Computed values

At the GGA-PBEsol level, Mg₃Pt₂Cd₂ (space group R-3m) shows a minimum optical phonon frequency ω_min at the Γ point (imaginary modes negative) of 52.20 cm^-1.

At the SevenNet-l3i5 (machine-learned potential) level, BaCdSn₂O₆ (space group R32) shows a minimum optical phonon frequency ω_min at the Γ point (imaginary modes negative) of -106.5 cm^-1.